Calculated properties

hybrid DFT (HSE06) gives substitutional N on the O site adjacent to substitutional Li on the Mg site (N<sub>O</sub>–Li<sub>Mg</sub>) in MgO (charge +1, spin 1/2, about C1 symmetry, nucleus: N with 1 O at 1.44 Å, 1 Li at 1.90 Å and 3 Mg at 2.01 to 2.32 Å, part of the defect and with the most spin) (remark: this charge is never the stable one) an a<sub>iso</sub>(¹⁴N) of 23.9 MHz, a nitrogen-14 anisotropic hyperfine parameter (A∥ − a)/2 of 37.4 MHz, a ¹⁴N quadrupole coupling constant e²qQ/h of -8.75 MHz, a η of 0.44, a site spin magnetisation (Voronoi-cell integration) of 0.720 electrons and a s-projected spin magnetization within the atom's PAW sphere of 0.018 electrons.